According to ωB97M-V/SMD//B3LYP-D4 with no outer waters, [Hf(C₅HF₆O₂)(OH)₃(H₂O)](aq) (distorted octahedral, singlet, ligand bound by 2 carbonyl O; ligand, in any protonation state: hexafluoroacetylacetonate) has a HOMO energy of -9.803 eV, a LUMO energy (may be a diffuse state) of -0.624 eV, a continuum solvation energy of -114.1 kJ/mol and a dipole moment of 8.29 D.